## bare zinc-blende ZnS(110), recoil ejection of S from the surface, S knocked outward at 0° to the surface normal, starting 2.05 Å below the highest atom, 4 S-Zn bonds to the substrate, 1.22 nm² supercell at 0 K
r2SCAN molecular dynamics results
remark: not checked against measurements
estimated final outward KE of ejected S following a recoil of 10.14 eV: 0.61 eV
estimated final outward KE of ejected S following a recoil of 10.57 eV: 1.43 eV